DFT results

Calculations on orthorhombic VO2(0 1 0) in Cmcm (10.4 Å thick layer) with r2SCAN yield an average nearest-neighbor distance of 1.728 Å, a height difference between the highest and lowest nuclei in the film of 9.842 Å and a minimum nearest-neighbour distance of 1.617 Å.
Calculations on a neutral Ge vacancy defect (site 3 of 14) in trigonal ordered Sn0.0625Ge0.875Si0.0625 in P3m1 (64-atom supercell) with r2SCAN yield a mean outward NN displacement Δr around the defect of -0.312 Å and a maximum host-atom displacement of 0.426 Å.